First-principles data

Crystal & Space group & System & experimental value & Theory & Result \\
\hline
Lu6N3S2O & C2/m & - & - & HSE12s+SOC & calculated band gap 0.00 eV \\
rhombohedral BaH$_6$Pd & R$\bar{3}$m & - & - & PBEsol+SOC & bulk modulus 33 GPa \\
PtAu & Pmma & - & - & DFT-PBEsol & volume 16.0 Å³/atom \\
Cu3Au-type Cu$_3$Pd & - & - & Cu3Pd (Fm-3m): band gap 0 eV (a metal, no gap) & HSEsol & calculated band gap 0.00 eV \\
ZrFePt2 & C2/m & - & - & DFT-PBEsol & net magnetic moment 0.47 μB/atom \\
4H-SiC & P63mc & -0.5% biaxial strain in the (11-20) plane & - & PET-OMAD-S (machine-learned potential) & energy relative to the unstrained cell 0.865 meV/atom; mean in-plane stress, positive in tension -2.687 GPa \\
tetragonal ordered In$_{0.2}$Ga$_{0.8}$P & I$\bar{4}$m2 & - & - & DFT-r2SCAN & lowest optical phonon at the zone centre (negative if imaginary) 65.86 cm⁻¹; mean lattice thermal conductivity at 300 K 47.37 W/(m K); lattice thermal conductivity across the c axis at 300 K 55.53 W/(m K); mean lattice thermal conductivity at 300 K with a single isotope of each element 49.91 W/(m K) \\
MnCoNiZn & F-43m & - & - & HISS & net magnetic moment 1.56 μB/atom \\